formula  space group  theory  result
BeCu3S4  P-43m, No. 215  r²SCAN  crystal density 4.125 g cm⁻³; average nearest-neighbor distance 2.147 angstrom; lattice parameter a 5.092 angstrom; mean nearest-neighbour (NN) distance of beryllium for a coordination number of 4 2.088 angstrom; mean nearest-neighbour (NN) distance of copper for a coordination number of 4 2.246 angstrom
Sc5PBi2As2  Imm2, No. 44  r²SCAN  crystal density 5.993 g cm⁻³; average nearest-neighbor distance 2.763 angstrom; lattice parameter a 3.962 angstrom; lattice constant b 5.722 angstrom; lattice constant c 20.13 angstrom; mean nearest-neighbour (NN) distance of bismuth for a coordination number of 6 2.908 angstrom
TaV3B4  Cm, No. 8  r²SCAN  crystal density 8.127 g cm⁻³; average nearest-neighbor distance 2.035 angstrom; lattice parameter a 6.222 angstrom; lattice constant b 6.027 angstrom; lattice constant c 4.393 angstrom; conventional unit cell angle β 110.7 degrees
CoNi5Al9  R3  r²SCAN  crystal density 4.896 g cm⁻³; average nearest-neighbor distance 2.413 angstrom; lattice parameter a 6.922 angstrom; lattice constant c 14.60 angstrom; mean nearest-neighbour (NN) distance of cobalt for a coordination number of 11 2.512 angstrom; mean nearest-neighbour (NN) distance of nickel for a coordination number of 11 2.529 angstrom